Simulation summary

Formula & Space group & System & Theory & Result \\
\hline
MoWTaAg & Pmmm & - & PET-MAD-S 1.6 (machine-learned potential) & G$_{H}$ 84.80 GPa; isotropic Young's modulus in the Voigt–Reuss–Hill (VRH) scheme 225.1 GPa; ν$_{VRH}$ 0.327; aggregate compressional wave velocity V$_{P}$ 4.791 km/s; transverse acoustic velocity v$_{T}$ in polycrystalline form 2.429 km/s; Debye temperature from elastic constants 318.9 K \\
Y$_{3}$MgO & Pm-3m & - & PET-OMAD-S (machine-learned potential) & G$_{H}$ 45.47 GPa; isotropic Young's modulus in the Voigt–Reuss–Hill (VRH) scheme 112.8 GPa; single-crystal elastic constant C11 115.9 GPa; single-crystal elastic constant C12 50.35 GPa; single-crystal elastic constant C44 56.62 GPa; ν$_{VRH}$ 0.240 \\
Sc$_{2}$MgGeO$_{6}$ & P-3m1 & - & rigid-ion Morse (force field) & lowest optical phonon frequency at Γ (imaginary shown as negative) -53.32 cm⁻¹ \\
ordered Sn$_{0.5}$Ge$_{2.5}$N$_{4}$ & F-43m & -0.8% biaxial strain in the (001) plane & LDA & volume per atom 10 Å3/atom \\